Calculated properties

Calculations on the reaction Se-Se + H2 → Se-H + H-Se of one molecule with one Se-Se bond in As2Se3 (amorphous) (at one 2.36 Å bond picked as typical, with the attacked Se bonded to 1 Se and 1 As, and the leaving Se to 1 Se and 1 As at an angle of 97° to the bond, at the transition state) with r²SCAN+rVV10 (remark: a learned potential made the glass; other bonds change too) yield a wavenumber of the imaginary mode with the remaining glass immobilised of 225 cm⁻¹, a distance between the attacked and leaving Se atoms of 4.08 Å, a d(Se–H) between the attacked atom and the attacking atom from the molecule of 1.96 Å, a d(H_attacking–H_transferred) of 0.83 Å and a Se···H distance (leaving atom to transferred atom) of 2.04 Å.